According to PET-MAD-S 1.6 (machine-learned potential), NiCuIn<sub>4</sub> in P4/mmm, No. 123 (at 6 gigapascals) has a mean atomic volume of 18.8 Å3/atom.